Computed values

Task: estimate the r2SCAN result for Al<sub>2</sub>PSb (space group R3m, No. 160) (+1.5% axial strain in the [0001] direction).
Answer: energy relative to the unstrained cell 2.217 meV/atom and uniaxial stress, positive in tension 1.909 GPa